According to DFT-LDA, Mo1 S4 Se2 V2 (No. 187) (with the lattice vectors of W2MoS4Se2) has a DOS near EF (about ±0.2 eV) of 0.535 states/eV per atom, a spin polarisation near the Fermi level of -29.28 % and a max. atomic spin moment ms of 0.634 μB.
At the GGA-PBEsol level, Y2Hg2In (P4/mbm) shows a DOS near EF (about ±0.2 eV) of 0.637 states/eV per atom.
According to DFT-LDA, Ca1 Sb2 Sc1 (No. 139) ((001) in-plane biaxial strain of +1.2%) has a DOS near EF (about ±0.2 eV) of 0.721 states/eV per atom, an energy relative to the unstrained structure of 1.891 meV per atom and an average in-plane stress (σxx + σyy)/2 (tensile > 0) of 1.123 GPa.
At the DFT-LDA level, C2 Ge3 Pb1 (No. 156) ((11-20) in-plane biaxial strain of -2.25%) shows a DOS near EF (about ±0.2 eV) of 0.130 states/eV per atom.